Crystal & Symmetry & Theory & Remark & Enthalpy of mixing ΔH$_{mix}$ from the P$\bar{3}$ end members Ba$_3$P$_6$N$_8$O$_6$ and Ba$_3$As$_6$N$_8$O$_6$ [meV atom⁻¹] \\
\hline
Ba$_3$As$_3$P$_3$N$_8$O$_6$ & P1, #1 & LDA & doubtful: it includes the strain energy of another functional's geometry & -0.537 \\